We ran PBE0-D3(BJ) on r2SCAN+rVV10 geometries on one triplet O2 molecule in amorphous-phase SiO2 (remark: not checked against measurements; a learned potential made the glass; the search can miss sites where the gas takes an electron or reacts) and found that its solution energy at the lowest site (from the free gas, negative if bound, median over 5 cells) is -0.22 eV.
When one Ne atom in low-k organosilicate glass (SiCOH) with a 2:3 CH3:Si ratio (Si27C18O45H54 supercell) is calculated with rev-vdW-DF2 on r2SCAN+rVV10 geometries (remark: not checked against measurements; the glass is a bond-switching model), the solution energy at the lowest site (from the free gas, negative if bound, median over 5 cells) is -0.11 eV.
When one H2O molecule in Si36N22C28H54 model of a-SiCN:H at 39 at% H is calculated with rev-vdW-DF2 on r2SCAN+rVV10 geometries (remark: not checked against measurements; the glass is a bond-switching model; for the intact gas, which may also react with the glass), the solution energy at the lowest site (from the free gas, negative if bound, median over 5 cells) is -0.54 eV.